Calculated properties

Crystal & Symmetry & Method & B_0 [GPa] \\
\hline
yttrium bismuth phosphide Y4BiP2 & Cmcm, orthorhombic & r2SCAN+rVV10 & 74 \\
Sc4SiSe2 & Cmcm, orthorhombic & r2SCAN meta-GGA & 83 \\